First-principles data

* bcc Mo(110) / Al-terminated Cmmm Al2Ti(001) junction, listed from the bottom up, matched at 14:4 surface cells, strained by up to 2.4%, each crystal's close-packed rows turned from the last one's by 5°: PBEsol + Landauer transport (remark: the same calculation in r2SCAN missed its lab check on sharp joins of pure metals; an idealized interface) specific resistance 3.67 fΩ m², mean electron reflection probability (incident from the lower Mo) 85.2 %, mean electron reflection probability (incident from the upper Al2Ti) 46.7 %, Landauer conductance per area 0.1794 ×10¹⁵ S/m²
* the Σ3 (77-2)/(1 1 10)[1-10] asymmetric tilt grain boundary in bcc Nb: LAK + Landauer transport (remark: the same calculation in r2SCAN missed its lab check) specific resistance 0.558 fΩ m², mean electron reflection probability (incident from the (77-2) grain) 50.1 %, mean electron reflection probability (incident from the (1 1 10) grain) 52.1 %, Landauer conductance per area 0.9156 ×10¹⁵ S/m²
* the C11b MoSi2(110) / about 5 Å of melt-quenched TaN / C11b MoSi2(110) junction, mean of 3 small samples, listed from the bottom up, close-packed rows parallel: r²SCAN + Landauer transport (remark: this method missed its lab check on sharp joins of pure metals; a learned potential made the glass; sensitive to the cell, as the crystal has few channels) specific resistance 18.4 fΩ m²
* MnP-type NiSi(010)/3.5 N atoms per nm²/MnP-type NiSi(010) junction, listed from the bottom up, close-packed rows parallel: LAK + Landauer transport (remark: the same calculation in r2SCAN missed its lab check on sharp joins of pure metals; an idealized interface) specific resistance 1.33 fΩ m², mean electron reflection probability 42.4 %, Landauer conductance per area 0.3193 ×10¹⁵ S/m²
* [010]-tilt symmetric (201) grain boundary in MoSi2 (C11b structure): PBEsol + Landauer transport (remark: the same calculation in r2SCAN missed its lab check on pure metals' clean boundaries; sensitive to the cell, as the crystal has few channels) specific resistance 10.6 fΩ m², mean electron reflection probability 57.6 %, Landauer conductance per area 0.05441 ×10¹⁵ S/m²
* (31-41) twinning boundary in Zr (hcp): LAK + Landauer transport (remark: the same calculation in r2SCAN missed its lab check; a lower structure may exist; may depend on the cell's size) specific resistance 3.17 fΩ m², mean electron reflection probability 60.0 %, Landauer conductance per area 0.1889 ×10¹⁵ S/m²
* C54 TiSi2(001) / 2.6 O atoms per nm² / bcc Mo(110) junction, listed from the bottom up, matched at 4:11 surface cells, strained by up to 2%, each crystal's close-packed rows turned from the last one's by 13°, with a the shortest axis and c the longest: r²SCAN + Landauer transport (remark: this method missed its lab check on sharp joins of pure metals; an idealized interface) specific resistance 2.15 fΩ m², mean electron reflection probability (incident from the lower TiSi2) 46.6 %, mean electron reflection probability (incident from the upper Mo) 75.3 %, Landauer conductance per area 0.2841 ×10¹⁵ S/m²
* the Σ5 (001) twist grain boundary in rock-salt TiC: LAK + Landauer transport (remark: the same calculation in r2SCAN missed its lab check on pure metals' clean boundaries) specific resistance 44.6 fΩ m², mean electron reflection probability 93.2 %, Landauer conductance per area 0.02090 ×10¹⁵ S/m²
* hcp/bcc Ru(0001)/Mo(001) heterointerface, listed from the bottom up, matched at 5:3 surface cells, strained by up to 2.6%, each crystal's close-packed rows turned from the last one's by 14°: PBEsol + Landauer transport (remark: the same calculation in r2SCAN missed its lab check; an idealized interface; a lower structure may exist) specific resistance 1.01 fΩ m², mean electron reflection probability (incident from the lower Ru) 65.5 %, mean electron reflection probability (incident from the upper Mo) 53.4 %, Landauer conductance per area 0.5897 ×10¹⁵ S/m²
* the Al-terminated θ-CuAl2(110) / 4 atomic planes of rock-salt TiN(001) / Al-terminated θ-CuAl2(110) junction, listed from the bottom up, matched at 5:12:5 surface cells, strained by up to 2.8%, each crystal's close-packed rows turned from the last one's by 16° then 16°: r²SCAN + Landauer transport (remark: this method missed its lab check on sharp joins of pure metals; an idealized interface; may not be converged; a lower structure may exist) specific resistance 3.13 fΩ m², mean electron reflection probability 73.7 %, Landauer conductance per area 0.2351 ×10¹⁵ S/m²
* fcc Cu/fcc Rh (111) interface, the lowest in energy of 3 small samples, listed from the bottom up, matched at 13:12 surface cells, strained by up to 1.1%, each crystal's close-packed rows turned from the last one's by 16°, with about 50% of the atoms exchanged at random between the two interfacial planes: LAK + Landauer transport (remark: the same calculation in r2SCAN missed its lab check on sharp joins of pure metals; the mixing is imposed, and needn't be stable) specific resistance 0.704 fΩ m², mean electron reflection probability (incident from the lower Cu) 34.6 %, mean electron reflection probability (incident from the upper Rh) 67.9 %, Landauer conductance per area 0.7284 ×10¹⁵ S/m²
* fcc Rh(001) junction with an O areal density of 3.5 × 10¹⁸ m⁻² between the two Rh leads, listed from the bottom up, close-packed rows parallel: r²SCAN + Landauer transport (remark: this method missed its lab check on sharp joins of pure metals; an idealized interface) specific resistance 0.150 fΩ m², mean electron reflection probability 26.2 %, Landauer conductance per area 1.747 ×10¹⁵ S/m²
* bcc Mo(110) / FeB-type HfSi(010) junction, listed from the bottom up, matched at 10:2 surface cells, strained by up to 2.8%, each crystal's close-packed rows turned from the last one's by 4°: r²SCAN + Landauer transport (remark: this method missed its lab check on sharp joins of pure metals; an idealized interface; may not be converged; a lower structure may exist) specific resistance 6.08 fΩ m², mean electron reflection probability (incident from the lower Mo) 89.6 %, mean electron reflection probability (incident from the upper HfSi) 54.1 %, Landauer conductance per area 0.1183 ×10¹⁵ S/m²
* the Σ43 (761)[-111] symmetric tilt grain boundary in bcc Ta: PBEsol+SOC + Landauer transport (remark: the same calculation in r2SCAN missed its lab check; may depend on the cell's size) specific resistance 0.479 fΩ m², mean electron reflection probability 45.6 %, Landauer conductance per area 0.9525 ×10¹⁵ S/m²
* (20-23) twin boundary of MoP with the WC structure: r²SCAN + Landauer transport (remark: this method missed its lab check on pure metals' clean boundaries) specific resistance 2.03 fΩ m², mean electron reflection probability 59.1 %, Landauer conductance per area 0.2909 ×10¹⁵ S/m²
* junction of two bcc W(110) electrodes separated by O at 45.8 atoms per nm², listed from the bottom up, close-packed rows parallel: r²SCAN + Landauer transport (remark: this method missed its lab check on sharp joins of pure metals; an idealized interface; tunneling, so only an order of magnitude; a lower structure may exist) specific resistance 150 fΩ m², mean electron reflection probability 99.2 %, Landauer conductance per area 0.006629 ×10¹⁵ S/m²